{"formula": "SrCu2Sb2", "sg": "P4/nmm", "case": "(100) surface, 4.5 Å film", "xc": "r2SCAN", "average nearest-neighbor distance [Å]": 2.674, "slab thickness d between the centres of the outermost atoms [Å]": 2.954, "min. internuclear distance [Å]": 2.550}
{"formula": "alpha-MoB(110) slab", "case": "4.4 Å film", "xc": "LDA", "average nearest-neighbor distance [Å]": 2.003, "slab thickness d between the centres of the outermost atoms [Å]": 2.666, "min. internuclear distance [Å]": 1.753}